First-principles data

crystal & space group & case & functional & work function [eV] \\
\hline
Mo$_6$Ni$_7$ & R$\bar{3}$m, No. 166 & (20$\bar{2}$5) surface & r2SCAN & 4.59 \\